Calculated properties

Co3Pt2Cu2 in C2/m by MACE-MPA-0 (machine-learned potential) → bulk modulus 180 GPa